beta-silicon carbide
functional: PBEsol
ΔEf: -0.27 eV/atom
observed: formation enthalpy = -65.3 kJ/mol, or -0.338 eV/atom (cubic, beta, 298.15 K)

BiSbSe2Te [No. 160]
functional: PET-OMat-S+D3(BJ) (machine-learned potential)
ΔEf: -0.25 eV/atom

AlGa4P4As [No. 8]
functional: PBEsol
ΔEf: -0.41 eV/atom

HfSiTe4 [Cmc21]
functional: PET-MAD-S 1.6 (machine-learned potential)
remark: doubtful: it includes the strain energy of another functional's geometry
ΔEf: -0.47 eV/atom

MoTaN2 [No. 174]
functional: PET-OMat-S (machine-learned potential)
ΔEf: -0.81 eV/atom

SnZrSe4 [No. 12]
functional: r2SCAN+rVV10
ΔEf: -0.95 eV/atom

InSc5N6 [No. 12]
functional: PET-OMAD-S (machine-learned potential)
ΔEf: -1.70 eV/atom

Re2W2S4Te3Se [No. 6]
functional: PET-OMat-S (machine-learned potential)
remark: doubtful: it includes the strain energy of another functional's geometry
ΔEf: -0.28 eV/atom

Hf2SnSiO8 [No. 2]
functional: PBEsol
ΔEf: -2.84 eV/atom

Hf3P2Se3 [P-62m]
functional: PBE
ΔEf: -0.90 eV/atom

Mo4SeS5Te2, 2D sheet
functional: PBEsol
ΔEf: -0.74 eV/atom

lead(II) selenide [No. 63]
functional: r2SCAN+rVV10
ΔEf: -0.66 eV/atom
observed: PbSe (clausthalite, Fm-3m): formation enthalpy = -103.2 kJ/mol (298 K)

gallium trifluoride [No. 167]
functional: SCAN
remark: doubtful: it includes the strain energy of another functional's geometry
ΔEf: -2.85 eV/atom
observed: formation enthalpy = -1175 kJ/mol, or -3.045 eV/atom

Zr5C2N3 [No. 166]
functional: BLYP
remark: doubtful: it includes the strain energy of another functional's geometry
ΔEf: -1.58 eV/atom

lutetium tantalate [No. 12]
functional: PBE
ΔEf: -3.20 eV/atom

Sn2S3Te [R-3m]
functional: LDA
remark: doubtful: it includes the strain energy of another functional's geometry
ΔEf: -0.38 eV/atom

PAsO4 [Pnma], sheet, 1 layer
functional: PBE+D3(BJ)
ΔEf: -1.62 eV/atom

RuBiO3 [No. 161]
functional: PBEsol
ΔEf: -1.15 eV/atom

NbTaC2 [No. 5]
functional: PBE
ΔEf: -0.14 eV/atom

CsGeBrCl2 [No. 8]
functional: PET-OMat-S (machine-learned potential)
ΔEf: -1.44 eV/atom

ZrHfSr2O6 [No. 87]
functional: LDA
remark: doubtful: it includes the strain energy of another functional's geometry
ΔEf: -3.85 eV/atom

Al5Ni [No. 12]
functional: PBE
ΔEf: -0.15 eV/atom

NbRu2Al [Fm-3m]
functional: PET-OMat-S (machine-learned potential)
ΔEf: -0.62 eV/atom

AlIn3P3As [No. 39]
functional: LAK
remark: doubtful: it includes the strain energy of another functional's geometry
ΔEf: -0.50 eV/atom